Computed values

## Cu at the Σ5 symmetric tilt grain boundary on the (310) plane with [001] tilt axis in fcc Ir, one impurity atom per 0.94 nm²
r²SCAN results
remark: this method missed its lab check
segregation energy from a substitutional site in bulk Ir (negative if bound) (most stable site): -0.23 eV